DFT results

Compound & Symmetry & System & Theory & Remark & Result \\
\hline
SrAlGeH & P3m1 & +1% biaxial strain in the (10-10) plane & SevenNet-0 (machine-learned potential) & - & strain energy 0.735 meV/atom; avg. in-plane stress (+ = tension) 0.586 GPa \\
Zr$_{3}$C & P6$_{3}$22 & - & r2SCAN meta-GGA & - & elastic stiffness constant C$_{44}$ 52.67 GPa; Hill-averaged Poisson ratio 0.298; polycrystalline longitudinal sound velocity 5.786 km/s; speed of sound (shear waves, polycrystal) 3.104 km/s; θ$_{D}$ from the mean sound velocity 385.8 K \\
Y$_{2}$NiZn & P2$_{1}$/m & uniaxial strain ε = -1.6% along [001] & mBEEF & - & electronic DOS in a window of about ±0.2 eV centered on the Fermi energy 0.826 states/eV per atom \\
Sr2GeO2Te2 & C2/m & - & r2SCAN meta-GGA & - & cell volume per atom 23.3 Å3/atom \\
Sc4Sb2GeP & P-3m1 & - & HSE06 hybrid DFT & - & formation energy from the elements -1.14 eV per atom \\
HfMo$_{5}$ & Cmmm & - & GGA-PBEsol & - & compression modulus 243 GPa \\
TiMoPt4Ag2 & P-4m2 & - & DFT-LDA & - & electronic DOS in a window of about ±0.2 eV centered on the Fermi energy 1.209 states/eV per atom; spin polarisation of the electronic states near the Fermi level 19.28 %; largest atomic spin magnetic moment 1.476 μB \\
PtPd$_{3}$Te$_{2}$Se$_{6}$ & P1 & - & WC & doubtful: it includes the strain energy of another functional's geometry & formation energy from the elements -0.32 eV per atom \\
LaFeCN & P4/nmm & - & PET-OMat-S (machine-learned potential) & - & formation energy from the elements -0.61 eV per atom \\
ZrMnRh$_{2}$ & P4/mmm & - & DFT-LDA & - & electronic DOS in a window of about ±0.4 eV centered on the Fermi energy 0.560 states/eV per atom; largest atomic spin magnetic moment 3.543 μB \\
Ir$_{2}$Co$_{3}$PtAl$_{2}$ & Pmmm & (001) in-plane biaxial strain of +1% & PET-OMat-S (machine-learned potential) & - & cell volume per atom 13.1 Å3/atom \\
RePtSe$_{2}$Te$_{2}$ & P$\bar{3}$m1 & - & rVV10 & - & compression modulus 50 GPa \\
La$_{3}$SnN$_{2}$ & I4/mmm & - & MS2 & - & electronic DOS in a window of about ±0.2 eV centered on the Fermi energy 0.548 states/eV per atom \\
Cd3Se2Te & P31m & - & revM06 & - & calculated smallest direct gap 2.720 eV \\
B$_{4}$P$_{3}$As & I$\bar{4}$2m & - & DFT-LDA & - & harmonic average of the effective mass of holes over crystal directions 0.276 m0 \\
HfTe2I2 & P-1 & - & revM06 & - & calculated smallest direct gap 3.069 eV \\